First-principles data

B2 HfRu in Pm-3m, #221 (+3% uniaxial strain along [111]) was studied in GGA-PBEsol, where its min. optical phonon freq. at Γ (imag. as negative) equals 156.7 1/cm.

Within GFN1-xTB (tight binding), AlB5N4P2 in P-6m2, #187 is found to have a min. optical phonon freq. at Γ (imag. as negative) of -495.6 1/cm.

Ta2VSiC4 in P3m1, #156 was studied in GGA-PBEsol, where its min. optical phonon freq. at Γ (imag. as negative) equals 65.90 1/cm.

Ag4CuAuTa2Te8 in I-4m2, #119 was studied in PET-OMat-S (machine-learned potential), where its min. optical phonon freq. at Γ (imag. as negative) equals 23.52 1/cm.

Within SevenNet-l3i5 (machine-learned potential), PtPd3Ge4 in Pm, #6 is found to have a min. optical phonon freq. at Γ (imag. as negative) of 56.30 1/cm.

CaPS3 in R-3, #148 was studied in PET-OMat-S+D3(BJ) (machine-learned potential), where its min. optical phonon freq. at Γ (imag. as negative) equals 62.16 1/cm.

Within MACE-MPA-0 (machine-learned potential), Ge2ZnS2Te in P-3m1, #164 is found to have a min. optical phonon freq. at Γ (imag. as negative) of -72.18 1/cm.

Within rVV10, C12H8AgN5O3 in C2 (at 2 GPa) is found to have a min. optical phonon freq. at Γ (imag. as negative) of 20.80 1/cm.

Within SevenNet-l3i5 (machine-learned potential), TiCrIr6 in P4/mmm is found to have a min. optical phonon freq. at Γ (imag. as negative) of 72.33 1/cm.

Within PET-MAD-S 1.6 (machine-learned potential), La2Pt2Pd4B in I4/mmm, #139 is found to have a min. optical phonon freq. at Γ (imag. as negative) of 57.31 1/cm.

La6InGe2 in P-62m, #189 was studied in PET-OMat-S (machine-learned potential), where its min. optical phonon freq. at Γ (imag. as negative) equals 43.23 1/cm.

Cs2TaBr6 in Fm-3m, #225 was studied in SevenNet-l3i5 (machine-learned potential), where its min. optical phonon freq. at Γ (imag. as negative) equals 29.38 1/cm.

Within GGA-PBEsol, MoCoIrGe in F-43m, #216 is found to have a min. optical phonon freq. at Γ (imag. as negative) of 166.2 1/cm.

Within GGA-PBEsol, Zr3AlO in Cmcm, #63 is found to have a min. optical phonon freq. at Γ (imag. as negative) of 112.9 1/cm.

Within HSE06, Cr3W3Ge2 in R32, #155 is found to have a min. optical phonon freq. at Γ (imag. as negative) of 127.7 1/cm.

NbB4 in Immm was studied in HSE06, where its min. optical phonon freq. at Γ (imag. as negative) equals 316.5 1/cm.